Simulation summary

SiCl4 in I-43m, P = 2 GPa by DFT (LDA) -> hole mass (harmonic mean over directions) 1.274 m_e
CsAu in Pm-3m, P = 4 GPa by DFT-PBEsol -> hole mass (harmonic mean over directions) 0.061 m_e
C10H12P2O8S2 in P-1 by DFT (LDA) (remark: doubtful) -> hole mass (harmonic mean over directions) 5.372 m_e
LiNbO3-type ZnSnO3 in R3c by DFT-HSE06 (remark: doubtful) -> hole mass (harmonic mean over directions) 2.405 m_e
Sr4Zr3TiO12 in P4/mmm, P = 2 GPa by TPSS (remark: doubtful) -> hole mass (harmonic mean over directions) 1.422 m_e
AlGaV2O8 in P-1 by DFT-PBEsol (remark: doubtful) -> hole mass (harmonic mean over directions) 1.589 m_e
Pb4GaTaO8 in Cmmm by DFT (LDA) -> hole mass (harmonic mean over directions) 0.441 m_e
Tl2Al2SeS3 in C2/m by vdW-DF3-opt2 -> hole mass (harmonic mean over directions) 1.129 m_e
TlInB2O6 in R-3, -3% (11-20) biaxial strain by DFT-r2SCAN -> hole mass (harmonic mean over directions) 1.277 m_e, energy relative to the unstrained cell 16.04 meV/atom, mean in-plane stress, positive in tension -7.758 GPa
Mn2GeSe4 in I-42m, -2.4% uniaxial strain along [001], other dimensions held by DFT-r2SCAN (remark: doubtful: it relaxed to a cell whose proportions differ from the given one's by over 8%) -> hole mass (harmonic mean over directions) 1.802 m_e, largest spin moment on one atom 4.328 μB, orbital moment of the most magnetic element 0.008 μB, energy relative to the unstrained cell 2.331 meV/atom, uniaxial stress, positive in tension -1.185 GPa
Cs2Na2HfS4 in C222 by AM05 -> hole mass (harmonic mean over directions) 1.918 m_e
Sr2SnS3 in C2/m by DFT-r2SCAN -> hole mass (harmonic mean over directions) 0.778 m_e, energy relative to the Immm order 10.62 meV/atom